Simulation summary

Measurements on Co2FeSi (Fm-3m) find a saturation moment per atom of 1.49 μB (at 4.2 or 5 K). We ran HSE06 on Co2FeSi (Fm-3m) and found that its magnetic moment per atom is 1.50 Bohr magnetons per atom.
We ran HSE06 on Sc2Mn3Sn (C2/m) and found that its magnetic moment per atom is 1.88 Bohr magnetons per atom.
When KFeF6 (R-3m) is calculated with r2SCAN+SOC, the magnetic moment per atom is 0.37 Bohr magnetons per atom.
We ran r2SCAN+SOC on MoRuIrO6 (P3m1) (+1% equibiaxial strain in (0001)) and found that its magnetic moment per atom is 0.21 Bohr magnetons per atom.
When La2Mn2O3Te2 (I4/mmm) (ε_biax = -2.4% in the (100) plane, all other strains zero) is calculated with PBEsol, the magnetic moment per atom is 0.00 Bohr magnetons per atom.
When MgCu2WO6 (R3) is calculated with r²SCAN, the magnetic moment per atom is 0.20 Bohr magnetons per atom.
When NiCu2Pt (P4/mmm) (using the NiCu2In cell parameters) is calculated with r2SCAN-L, the magnetic moment per atom is 0.01 Bohr magnetons per atom.
We ran HSE06+D3(BJ) on V3MoS5Se3 (P3m1) and found that its magnetic moment per atom is 0.25 Bohr magnetons per atom.
When Sr2NiI6 (C2/m) is calculated with HSE06, the magnetic moment per atom is 0.22 Bohr magnetons per atom.
When SrVNiAs2 (I-4m2) is calculated with PBEsol+U, the magnetic moment per atom is 0.20 Bohr magnetons per atom.
When BaSrCoNiO6 (F-43m) is calculated with HSE06, the magnetic moment per atom is 0.50 Bohr magnetons per atom.
When LuNiF6 (R-3) (using the LuRhF6 cell parameters) is calculated with PBEsol, the magnetic moment per atom is 0.12 Bohr magnetons per atom.